| Formula | Symmetry | System | Method | Remark | Lowest optical phonon at the zone centre (negative if imaginary) [cm⁻¹] |
|---|---|---|---|---|---|
| BaGaAlSe4 | #125 | - | r²SCAN | - | 34.63 |
| BaSrCdP2 | Cmc21 | on the lattice of BaSrZnP2 | PBEsol | - | 72.45 |
| AuLiCu2 | #123 | - | PET-OMAD-S (machine-learned potential) | - | 127.4 |
| HfZr2O6 | #8 | - | MACE-MPA-0 (machine-learned potential) | - | 102.2 |
| KBiF4 | #123 | - | LDA | - | 107.9 |
| Sc3GeSe2 | Immm | +1.5% uniaxial strain along [100] | PBEsol | - | 103.4 |
| ZnHg4Se5 | #119 | - | r²SCAN | - | 11.17 |
| OsNO2F6 | Cmmm | at 6 GPa | r²SCAN+D3(BJ) | - | -55.71 |
| ZrC | #191 | lattice parameters set to ZrO values | SevenNet-0 (machine-learned potential) | - | -298.1 |
| Cd3Zn2S3Se2 | #160 | - | Stillinger-Weber (force field) | - | 50.10 |
| HfZrMoRh | P4mm | at 9 GPa | PBEsol | doubtful: differences from other cells or methods may come from unequal k-meshes, smearings or other settings | 103.6 |
| PbCdSn2Se4 | #12 | - | PBEsol | - | 51.19 |